gaseous RhCp, name: (cyclopentadienyl)rhodium
functional: r²SCAN-D4//ωB97X-D3(BJ)
remark: not checked against measurements
VIE: 6.65 eV
IP_ad: 6.48 eV
vertical electron affinity: 0.77 eV
adiabatic electron affinity: 0.78 eV
VDE of the anion: 0.83 eV

gaseous TiCl3(NEtMe), name: trichloro(ethylmethylamido)titanium
functional: B2GP-PLYP-D3(BJ)//ωB97X-D3(BJ)
remark: not checked against measurements
VIE: 9.36 eV
vertical electron affinity: 1.29 eV
adiabatic electron affinity: 1.85 eV
VDE of the anion: 2.18 eV